Calculations on tetragonal perovskite BTO (-4.5% uniaxial strain along [001], other dimensions held) with PBE yield an E(ε) − E(0) of 9.884 meV per atom and a longitudinal stress in uniaxial tension (+) or compression (−) of -5.496 GPa.

Calculations on ordered Ge0.9Si0.1 (No. 160) (-3.6% biaxial strain in the (0001) plane) with PBEsol yield an E(ε) − E(0) of 33.84 meV per atom and a half-trace of the in-plane stress tensor (compression negative) of -7.132 GPa.

Calculations on 2H-copper indium oxide (No. 194) (-1.2% biaxial strain in the (0001) plane) with PBEsol yield an E(ε) − E(0) of 2.824 meV per atom and a half-trace of the in-plane stress tensor (compression negative) of -2.353 GPa.

With PET-MAD-S 1.6 (machine-learned potential), we obtain for ordered CuIn0.5Ga0.5Se2 (No. 82) (-2% biaxial strain in the (001) plane) an E(ε) − E(0) of 3.693 meV per atom and a half-trace of the in-plane stress tensor (compression negative) of -1.286 GPa.

Calculations on MgZnO2 (P4mm) (+1.5% uniaxial strain along [001]) with PET-OMAD-S (machine-learned potential) yield an E(ε) − E(0) of 1.207 meV per atom and a longitudinal stress in uniaxial tension (+) or compression (−) of 2.660 GPa.

With GFN1-xTB (tight binding), we obtain for Ga4PAs3 (Amm2) (+3% biaxial strain in the (001) plane) an E(ε) − E(0) of 10.75 meV per atom and a half-trace of the in-plane stress tensor (compression negative) of 2.361 GPa.

Calculations on Ti2TaNi2PdGe3 (No. 38) (+1.5% biaxial strain in the (001) plane, other dimensions held) with PBEsol yield an E(ε) − E(0) of 7.826 meV per atom and a half-trace of the in-plane stress tensor (compression negative) of 5.852 GPa.

With PBE+D3(BJ), we obtain for TiAsCl (No. 156) (+2% biaxial strain in the (0001) plane) an E(ε) − E(0) of 4.930 meV per atom and a half-trace of the in-plane stress tensor (compression negative) of 2.320 GPa.

With PET-OMAD-S (machine-learned potential), we obtain for ordered In0.2Ga0.4Al0.4As (No. 8) (-1% uniaxial strain along [010]) an E(ε) − E(0) of 0.724 meV per atom and a longitudinal stress in uniaxial tension (+) or compression (−) of -0.938 GPa.

Calculations on ordered Sr0.5Ca0.5TiO3 (No. 99) (+3.6% biaxial strain in the (001) plane, other dimensions held) with r2SCAN yield an E(ε) − E(0) of 37.55 meV per atom and a half-trace of the in-plane stress tensor (compression negative) of 13.47 GPa.

With PBE, we obtain for a freestanding sheet of ordered Hf0.5Ti0.5SSe (+1.5% uniaxial strain along a shortest lattice vector, other dimensions held) an E(ε) − E(0) of 2.007 meV per atom and a uniaxial membrane stress (negative in compression) of 1.114 N/m.

With PET-OMat-S (machine-learned potential), we obtain for ordered Hf0.5Ti0.5TaNbC3 (No. 156) (-1.2% uniaxial strain along [0001]) an E(ε) − E(0) of 2.000 meV per atom and a longitudinal stress in uniaxial tension (+) or compression (−) of -4.663 GPa.

Calculations on ordered Mg0.375Cd0.125Zn0.5O (No. 6) (+1% uniaxial strain along [001]) with SevenNet-l3i5 (machine-learned potential) yield an E(ε) − E(0) of 0.568 meV per atom and a longitudinal stress in uniaxial tension (+) or compression (−) of 1.421 GPa.

With PBE, we obtain for Li6Hf2O7 (lithium hafnium oxide) (No. 15) (+3% biaxial strain in the (001) plane) an E(ε) − E(0) of 13.79 meV per atom and a half-trace of the in-plane stress tensor (compression negative) of 7.046 GPa.

With MACE-MPA-0 (machine-learned potential), we obtain for Ti2Pt2GeSi (R3m) (+1.6% biaxial strain in the (0001) plane) an E(ε) − E(0) of 7.217 meV per atom and a half-trace of the in-plane stress tensor (compression negative) of 4.074 GPa.

With GFN1-xTB (tight binding), we obtain for PbBi6Te10 (lead bismuth telluride) (No. 166) (-2.25% biaxial strain in the (0001) plane, other dimensions held) an E(ε) − E(0) of 14.04 meV per atom and a half-trace of the in-plane stress tensor (compression negative) of -3.608 GPa.